Calculations on YNbO4 (P2/c) with r2SCAN meta-GGA yield a net spin moment of 0.0 μB per atom.

Calculations on the ZrNb$_3$Mn$_6$Si$_2$(11$\bar{2}$0) surface (P3m1, no. 156) with r2SCAN meta-GGA yield a work function φ of 4.0 eV.

With r2SCAN meta-GGA, we obtain for HfMn2B4 (Immm) a shear modulus μ of 203 GPa and a Young's modulus (Y) of 467 GPa.

Calculations on Y$_2$BeO$_4$ (P2$_1$/c, no. 14) with HSE06 hybrid DFT yield a calculated min. direct gap of 6.18 eV.

With r2SCAN+rVV10, we obtain for Y$_2$Zn$_2$Se$_5$ (Cm, no. 8) a density of 5.03 g/cm³ and an atomization energy per atom of 4.40 eV per atom.

Calculations on CrNbSe$_4$ (P3m1, no. 156) with r2SCAN+rVV10 yield an energy lowering from the most stable collinear to a spiral spin structure of 0.0 meV per magnetic atom, a twist rate of the spin spiral of 0 ° per nm and a departure from collinearity between the closest mutually rotated neighbouring moments in the spiral of 0.00 °.

With r2SCAN meta-GGA, we obtain for Zr$_2$ON$_2$ (Immm, no. 71) a net spin moment of 0.0 μB per atom.

Calculations on ScOsO$_4$ (I4$_1$md, no. 109) with HSE06 hybrid DFT yield a calculated min. direct gap of 1.68 eV, a density of 7.29 g/cm³ and an energy above the lowest-energy combination of other phases of -21 meV/atom.

Calculations on SrP$_2$Se$_6$ (P1, no. 1) with r2SCAN meta-GGA yield a volume of 31 Å³/atom.

With r2SCAN+rVV10, we obtain for V$_9$Si$_8$O$_{23}$F$_4$ (P$\bar{1}$, no. 2) a net spin moment of 0.0 μB per atom.

Calculations on ThCr2Si2-type BaPd$_2$As$_2$ (I4/mmm, no. 139) with the RPA on formation and cohesion (on r2SCAN's orbitals) (remark: from grey As) yield an energy of formation from the elements within the RPA of -0.81 eV per atom.

Calculations on CoPd$_2$CuGe$_2$ (C2/m, no. 12) (double counting: fixed, bands: r2scan, kelvin: 600) with r2SCAN+DMFT at 600 K with a fixed double counting, paramagnetic yield a DMFT gap in the paramagnetic phase of 0.0 eV, a maximum persistent local moment μ$_{loc}$ (one Cartesian component, paramagnetic DMFT) of 0.49 Bohr magnetons and a largest equal-time local moment along one axis in DMFT of 1.44 Bohr magnetons.

Calculations on the ordered Cs$_{0.25}$K$_{0.5}$Na$_{0.25}$Ge$_{0.5}$Si$_{0.5}$(011) surface (Pnma, no. 62) with r2SCAN meta-GGA yield a γ$_{surf}$ of 0.3 J/m^2.

With r2SCAN meta-GGA, we obtain for the (11-2) surface of W2N3 (Cm) a γ$_{surf}$ of 2.3 J/m^2.

Calculations on Ba$_8$Ta$_9$O$_{27}$ (P4/mmm, no. 123) with r2SCAN meta-GGA yield a net spin moment of 0.0 μB per atom.

With r2SCAN+rVV10, we obtain for the Na$_3$Cd$_4$SbS$_8$(110) surface (P$\bar{4}$3m, no. 215) a γ$_{surf}$ of 0.2 J/m^2.